Computed values

ωB97M-V/C-PCM//B3LYP-D4 run on the aqueous cleavage of the Si-O bond of SiF3-OAl(OH)2(H2O) (a cluster model of a silicate of Al) by HF with H3O⁺, 3 further explicit waters, etchant at 1 mol/L, its parts already together, associative path (remark: this method missed its lab check; includes the metal's uptake of water; the metal may hold too few waters; forms with a further bridge, which can be much lower, were left out) finished: Gibbs energy ΔG at 25 °C of the third intermediate (an adduct) referenced to infinitely separated reactants = -73.6 kJ mol⁻¹, ΔG(TS4) vs. separated reactants (2 H transfers, 25 °C) = -65.8 kJ mol⁻¹, relative Gibbs energy of intermediate 4 (adduct, 25 °C, separated reactants taken as zero) = -78.6 kJ mol⁻¹, free energy of TS5 (Si-O bond breaking) at 25 °C with respect to the separated reactants = -36.3 kJ mol⁻¹, ΔG_PC relative to isolated reactants (T = 25 °C) = -51.3 kJ mol⁻¹
ωB97M-V/SMD//B3LYP-D4 run on cleavage of the Y–O bond by H3PO4 in water for the YCl2(H2O)-OY(OH)2(H2O) cluster model of Y2O3, extra explicit waters: 3, etchant: 1 M, path: new group binds to the metal first (remark: this method missed its lab check; includes the metal's uptake of water; the metal may hold too few waters; forms with a further bridge, which can be much lower, were left out) finished: Gibbs free energy at 25 °C of the 3rd intermediate (bond uncleaved, newly coordinated non-aqua ligand on the metal) minus that of the isolated reactants = -151.3 kJ mol⁻¹, TS4 Gibbs energy ΔG referenced to the separate reactants at 25 °C (Y–O bond rupture) = -147.1 kJ mol⁻¹
ωB97M-V/SMD//B3LYP-D4 run on cleavage of SiH2(NH2)-H at its Si-H bond by the OH⁻ anion in water, a cluster model of hydrogen-rich nitride or polysilazane, explicit solvation by 3 further H2O, 1 mol dm⁻³ etchant, by an associative mechanism (remark: this method missed its lab check) finished: Gibbs energy ΔG at 25 °C of the third intermediate (an adduct) referenced to infinitely separated reactants = 9.5 kJ mol⁻¹, TS4 Gibbs energy ΔG referenced to the separate reactants at 25 °C (Si–H bond rupture) = 39.2 kJ mol⁻¹, G(INT4) − G(separated reactants), bond broken, new group on the center, 25 °C = 7.2 kJ mol⁻¹, Gibbs energy of the fifth transition state relative to the separated reactants (Si-N breaks and 2 H transfers, 25 °C) = 15.4 kJ/mol, ΔG_PC relative to isolated reactants (T = 25 °C) = -78.2 kJ mol⁻¹
PBE0-D3(BJ)/SMD//B3LYP-D4 run on attack of HF2⁻ on SiF3-OTi(OH)3 (a cluster representing titanium silicate) that breaks the Si–O bond in water, explicit solvation by 3 further H2O, 1 mol dm⁻³ etchant, by an associative mechanism (remark: this method missed its lab check; includes the metal's uptake of water; the metal may hold too few waters; forms with a further bridge, which can be much lower, were left out) finished: Gibbs energy ΔG at 25 °C of the third intermediate (an adduct) referenced to infinitely separated reactants = -32.8 kJ mol⁻¹, TS4 Gibbs energy ΔG referenced to the separate reactants at 25 °C (Si–O bond rupture) = 9.6 kJ mol⁻¹, ΔG_PC relative to isolated reactants (T = 25 °C) = -19.4 kJ mol⁻¹
r²SCAN-D4/SMD//B3LYP-D4 run on the aqueous cleavage of the Si-N bond of Si(NHSiH3)2(NH2)-NHSiH3 (a cluster model of silicon nitride) by acid hydrolysis with H3O⁺, 3 further explicit waters, etchant at 1 mol/L, associative path (remark: this method missed its lab check) finished: Gibbs energy ΔG at 25 °C of the third intermediate (an adduct) referenced to infinitely separated reactants = -19.7 kJ mol⁻¹, relative Gibbs energy of intermediate 4 (adduct, 25 °C, separated reactants taken as zero) = -25.8 kJ mol⁻¹
PBE0-D3(BJ)/SMD//B3LYP-D4 run on the aqueous cleavage of the Si-N bond of Si(NH2)3-N(SiH3)2 (a cluster model of silicon nitride) by H2O2 (keeping its O-O bond), 3 further explicit waters, etchant at 1 mol/L, associative path (remark: this method missed its lab check) finished: Gibbs energy ΔG at 25 °C of the third intermediate (an adduct) referenced to infinitely separated reactants = -16.4 kJ mol⁻¹, ΔG_PC relative to isolated reactants (T = 25 °C) = -22.8 kJ mol⁻¹
ωB97M-V/SMD//B3LYP-D4 run on Ta-O bond breaking by HF2⁻(aq) in Ta2O5 modeled as a TaO(OH)2-OTaO(OH)2 cluster, extra explicit waters: 6, etchant: 1 M, path: new group binds to the metal first (remark: this method missed its lab check; includes the metal's uptake of water; the metal may hold too few waters; forms with a further bridge, which can be much lower, were left out) finished: Gibbs free energy at 25 °C of the 3rd intermediate (bond uncleaved, newly coordinated non-aqua ligand on the metal) minus that of the isolated reactants = -135.1 kJ mol⁻¹, ΔG_PC relative to isolated reactants (T = 25 °C) = -138.4 kJ mol⁻¹
ωB97M-V/C-PCM//B3LYP-D4 run on aqueous HF2⁻-mediated cleavage of Si-O in SiF3-OAl(OH)3⁻, a cluster mimicking Al silicate, explicit solvation by 3 further H2O, 1 mol dm⁻³ etchant, by an associative mechanism (remark: this method missed its lab check; continuum solvation is poor at so high a charge; includes the metal's uptake of water; the metal may hold too few waters; forms with a further bridge, which can be much lower, were left out) finished: Gibbs energy ΔG at 25 °C of the third intermediate (an adduct) referenced to infinitely separated reactants = 4.2 kJ mol⁻¹, TS4 Gibbs energy ΔG referenced to the separate reactants at 25 °C (Si–O bond rupture) = 31.3 kJ mol⁻¹, ΔG_PC relative to isolated reactants (T = 25 °C) = -17.4 kJ mol⁻¹